DFT results

r²SCAN+U+rVV10 predicts that K$_{2}$Mn$_{3}$Br$_{2}$Cl$_{6}$ [#166] (remark: the magnetic order is undecided) has a magnetic moment per atom of 0.00 μB per atom.